Simulation summary

Within r2SCAN, TaSiC2 (P-4m2) is found to have a minimum optical phonon frequency ω_min at the Γ point (imaginary modes negative) of 200.1 cm^-1.